Calculated properties

[PBEsol] wolframite-type MgMoO4 (remark: doubtful): hole conductivity effective mass (directional harmonic mean) = 2.958 m0
[r2SCAN+D3(BJ)] SO2 (space group Aea2), under 1 GPa pressure: hole conductivity effective mass (directional harmonic mean) = 1.691 m0
[PBEsol] B2AsSb (space group R3m): hole conductivity effective mass (directional harmonic mean) = 0.235 m0, G_VRH = 101.1 GPa, modulus of elasticity (Hill average) = 236.4 GPa, single-crystal elastic constant C11 = 261.4 GPa, single-crystal elastic constant C12 = 51.01 GPa
[PBEsol] MgSn3C4N8 (space group R-3m): hole conductivity effective mass (directional harmonic mean) = 0.505 m0, G_VRH = 24.86 GPa, modulus of elasticity (Hill average) = 66.76 GPa, single-crystal elastic constant C11 = 88.63 GPa, single-crystal elastic constant C12 = 40.57 GPa
[r2SCAN] Bi2S3O10 (space group C2/c), on the lattice of Bi2Se3O10 (remark: doubtful): hole conductivity effective mass (directional harmonic mean) = 3.700 m0
[vdW-DF3-opt1] C6H16O4P2 (space group P-1) (remark: doubtful): hole conductivity effective mass (directional harmonic mean) = 1.585 m0
[r2SCAN+D3(BJ)] C4H8N2O3 (space group P2_1), under 2 GPa pressure: hole conductivity effective mass (directional harmonic mean) = 2.177 m0
[PBEsol] Al3In2As2Sb3 (space group Cm): hole conductivity effective mass (directional harmonic mean) = 0.105 m0
[TASK] SrMoO4 (space group I4_1/a), under 16 GPa pressure (remark: doubtful): hole conductivity effective mass (directional harmonic mean) = 2.797 m0
[TASK] RuO4 (space group C2/c), at 3 GPa (remark: doubtful): hole conductivity effective mass (directional harmonic mean) = 2.485 m0
[r2SCAN] Na2TlNbO4 (space group I-42m), +2% biaxial strain in the (110) plane, other dimensions held: hole conductivity effective mass (directional harmonic mean) = 2.428 m0, strain energy per atom = 3.447 meV atom⁻¹, ⟨σ∥⟩ (tension positive) = 1.788 GPa
[PBEsol] PbBeZn2Se4 (space group P3m1) (remark: doubtful: the gap is so narrow that the bands may be inverted): hole conductivity effective mass (directional harmonic mean) = 0.417 m0
[PBEsol] SrPdO3 (space group P6_3/mmc), constrained to the BaPdO3 lattice: hole conductivity effective mass (directional harmonic mean) = 2.204 m0
[r2SCAN+D3(BJ)] K2SI3Br3 (space group Fmm2), +2.4% (001) biaxial strain, out-of-plane dimension fixed (remark: doubtful): hole conductivity effective mass (directional harmonic mean) = 0.894 m0
[r2SCAN] PbZnSe2 (space group Pmc2_1): hole conductivity effective mass (directional harmonic mean) = 0.591 m0, median photon energy of the optical transitions = 4.612 eV
[r2SCAN] CaFeOTe (space group Cmcm): hole conductivity effective mass (directional harmonic mean) = 2.009 m0, largest atomic spin magnetic moment = 3.412 Bohr magnetons
[r2SCAN+D3(BJ)] C4H7N3Se2 (space group P21/c) (remark: doubtful: the cells may differ in a second way, such as a distortion that only some of them made, so their differences needn't come from the stated change): hole conductivity effective mass (directional harmonic mean) = 1.061 m0
[vdW-DF3-opt1] Y4Hf3Si3O18 (space group Cm), constrained to the Y4Hf3Ti3O18 lattice (remark: doubtful): hole conductivity effective mass (directional harmonic mean) = 2.174 m0
[LDA] C6H5AsO3 (space group P2_1/m), under 1 GPa pressure (remark: doubtful): hole conductivity effective mass (directional harmonic mean) = 2.991 m0
[rev-vdW-DF2] Sn2HfGeO6 (space group R3): hole conductivity effective mass (directional harmonic mean) = 0.521 m0
[vdW-DF2] PbSnO3 (space group R-3), under 10 GPa pressure (remark: doubtful: it relaxed to a cell whose proportions differ from the given one's by over 8%): hole conductivity effective mass (directional harmonic mean) = 1.571 m0
[PBEsol] MgC2 (space group C2/m): hole conductivity effective mass (directional harmonic mean) = 1.429 m0
[SCAN] PbGe3O8 (space group C2/m), [010] axis strained uniaxially by +1.6%: hole conductivity effective mass (directional harmonic mean) = 1.446 m0
[r2SCAN] Mg4SnSe5 (space group R-3m), under +2.25% shear between [0001] and [11-20]: hole conductivity effective mass (directional harmonic mean) = 0.645 m0, strain energy per atom = 1.482 meV atom⁻¹, shear stress τ = 0.964 GPa
[WC] ZnTiF6 (space group Fm-3m) (remark: doubtful): hole conductivity effective mass (directional harmonic mean) = 1.192 m0
[PBEsol] CsMg4Bi3 (space group P4/mmm): hole conductivity effective mass (directional harmonic mean) = 0.169 m0
[PBEsol] Hf2N2Se (space group P63/mmc): hole conductivity effective mass (directional harmonic mean) = 0.392 m0
[HSE06] Fr3KBr4 (space group Cmmm), [010] axis strained uniaxially by -3% (remark: doubtful): hole conductivity effective mass (directional harmonic mean) = 1.152 m0
[LDA] wurtzite ZnTe (space group P6_3mc), ε_biax = -2.4% in the (10-10) plane: hole conductivity effective mass (directional harmonic mean) = 0.204 m0; vs lab value: unstrained ZnTe (zincblende, F-43m): hole mass 0.68 m_e (300 K)
[r2SCAN] Ca2VO4 (space group Pbam), FM ordering: hole conductivity effective mass (directional harmonic mean) = 2.817 m0, largest atomic spin magnetic moment = 1.008 Bohr magnetons
[MS1] C5H6N2O5 (space group P-1), under 3 GPa pressure: hole conductivity effective mass (directional harmonic mean) = 1.955 m0
[r2SCAN] Ga2Te5 (space group I4/m), under +1.12% shear between [001] and [100] (remark: doubtful): hole conductivity effective mass (directional harmonic mean) = 0.470 m0